First-principles data

When a single Rb impurity atom in fluorosilicate glass (FSG) (SiOF) with 7% F (+1 charge state, average over supercells) is calculated with DFT (r2SCAN) (remark: the glass is a bond-switching model), the Bader charge of Rb (at the start of migration) is 0.94 e, the net spin moment (at the start of migration) is 0 μB, the distance from Rb to its nearest atom (at the start of migration) is 2.90 Å and the strain energy of the glass (at the start of migration) is 0.21 eV.